| Compound | Space group | Case | Theory | Remark | Result |
|---|---|---|---|---|---|
| zinc-blende InSb | F-43m | Al substituting for In, 1 in 16 | rVV10 | - | calculated gap between filled and empty levels 0.000 eV |
| Mg2Ti3AlS8 | R-3m | Ag substituting for Mg, 1 in 4 | r²SCAN | - | substitution energy 2.14 eV |
| (100) tetragonal AgSnBi surface | No. 107 | 6.7 Å thick film | PBEsol | - | mean distance to the nearest neighbour 2.882 Å; distance between the film's outermost nuclei 4.820 Å; shortest distance between two atoms 2.822 Å |
| Co3ZnGa2 | P4/mmm | - | HISS | - | calculated band gap 0.00 eV |
| Cs3CdH5 | I4/mcm | neutral Cd vacancy, 36-atom cell | HSE06 | - | calculated widest gap near the Fermi level 3.593 eV; calculated gap between filled and empty levels 3.593 eV |
| CrPdAs | Pnma | (010) surface, 5.7 Å film | PBEsol | - | work function 4.68 eV |
| (100) calcium metagermanate perovskite surface | No. 62 | 8.0 Å thick film | r2SCAN+rVV10 | - | surface energy 1.56 J/m² |
| monoclinic Cd₃PCl₃ | No. 6 | Li_Cd (site 2 of 3), 1-in-12 replacement | PET-OMat-S (machine-learned potential) | - | substitution energy -0.78 eV |
| monoclinic ordered WSe₁.₅Te₀.₅ | No. 6 | free-standing 2D crystal, 2 layers thick | r2SCAN+D3(BJ) | - | mean distance to the nearest neighbour 2.574 Å; height between the outermost atoms 10.51 Å; mean spacing of the layers 6.772 Å |
| SnCd3SSe3 | Fmm2 | - | r²SCAN | - | lattice constant a 8.119 Å; lattice constant b 8.128 Å; lattice constant c 11.31 Å; density 6.449 g/cm³; mean distance to the nearest neighbour 2.784 Å; mean distance from S to its 6 nearest neighbours 2.830 Å |
| (110) tetragonal V₃W₃N₄ surface | No. 99 | 6.1 Å thick film | PET-MAD-S 1.6 (machine-learned potential) | - | surface energy 2.10 J/m² |
| Ni10Si2SeS3 | Amm2 | - | r2SCAN+D3(BJ) | - | formation energy -0.49 eV per atom |
| rhombohedral RaGa₂Br₆ | No. 146 | free-standing 2D crystal, number of layers: 1 | HSE06+D3(BJ) | - | ionization potential 7.37 eV |
| orthorhombic ordered In₀.₆Ga₀.₄Sb | No. 22 | Ge_Sb (site 3 of 3), 1-in-15 replacement | HSE06 | - | calculated widest gap near the Fermi level 0.212 eV; calculated gap between filled and empty levels 0.000 eV |
| monoclinic ZrS₃ (zirconium trisulfide) | No. 11 | - | r2SCAN+D3(BJ) | - | mean distance from Zr to its 8 nearest neighbours 2.636 Å |
| rhombohedral AgAsO₃ | No. 148 | Ag_As×, 30-site supercell, all Δμ = 0 relative to the elemental phases | LDA | doubtful: it includes the strain energy of another functional's geometry | formation energy 5.25 eV |
| tetragonal LiSr₄TaNb₂O₁₂ | No. 139 | - | PBEsol | - | formation energy -2.94 eV per atom |
| hexagonal Ta₂WMoS₈ | No. 187 | - | r2SCAN+D3(BJ) | - | formation energy -1.12 eV per atom |
| SrVZnF6 | P312 | neutral V interstitial, 27-atom cell | r²SCAN | - | largest shift of a host atom 2.137 Å |
| (11-20) trigonal BaMgZn₂Ga₂ surface | No. 164 | 8.8 Å thick film | LDA | - | work function 3.64 eV |
| rhombohedral BaGe₇P₁₂ | No. 148 | - | SG4 | - | bulk modulus 45 GPa |
| (100) tetragonal ScRh₂Si₂ surface | No. 139 | 3.9 Å thick film | HSE06 | - | density of states within about 0.2 eV of the Fermi level 0.410 states/eV per atom |
| Cu3Au-type PdCu₃ | - | - | WC | - | density of states within about 0.4 eV of the Fermi level 0.396 states/eV per atom |
| (100) tetragonal TiRhPtAu surface | No. 119 | 5.9 Å thick film | HSE06 | - | work function 4.66 eV |